Computed values

compound  symmetry  system  theory  result  lab value
ZnGaAlGeP4  I-4  -  HSE06  calculated smallest direct band-gap energy E_g,dir 2.04 eV  -
ZrSi2N4  P-3m1, trigonal  C atom occupying a N lattice site  r2SCAN+rVV10, against HSE06's band edges  energy of the defect's acceptor level (E_VBM = 0) 1.82 eV; depth of the deepest CTL from the closest band edge 0.13 eV  -
In3Ga4Al5As12  I-4, tetragonal  -  the study of doping limits (r2SCAN, against HSE06's band edges)  p-type dopability limit above the valence band edge -0.42 eV; depth of the n-type pinning level below the bottom of the conduction band -0.28 eV  -
wurtzite AlP  P63mc  -  HSE06  calculated smallest direct band-gap energy E_g,dir 3.25 eV  AlP (F-43m): smallest direct gap = 3.6 eV (298 K, at zone centre)